[HSE] wurtzite ZnO (P63mc), Si on Zn's site next to a vacancy of Zn, charge +1, spin 1/2, about C1 symmetry, nucleus: Zn with 4 O at 1.94 to 2.00 Å, 2.0 Å from the atom with the most spin, the lower in isotropic coupling's size of 2 such (remark: the isotropic part lacks core polarization): smallest-magnitude principal value of the ⁶⁷Zn hyperfine tensor = -15.4 MHz, intermediate-magnitude principal value of the ⁶⁷Zn hyperfine tensor = -16.6 MHz, ⁶⁷Zn HFC tensor eigenvalue of greatest magnitude = -20.9 MHz
[HSE] monoclinic InGaZnO₄ (P2/m, No. 10), Ga vacancy defect next to a Hf-for-In substitution, Ga and Zn ordered in rows, charge -1, spin 1/2, on the In site with 6 O at a mean 2.19 Å, about C1 symmetry, nucleus: Zn with 4 O at 1.95 to 2.00 Å, 1.96 Å from the atom with the most spin, the lower in isotropic coupling's size of 2 such (remark: the isotropic part lacks core polarization): smallest-magnitude principal value of the ⁶⁷Zn hyperfine tensor = -14.8 MHz, intermediate-magnitude principal value of the ⁶⁷Zn hyperfine tensor = -17.1 MHz, ⁶⁷Zn HFC tensor eigenvalue of greatest magnitude = -21.5 MHz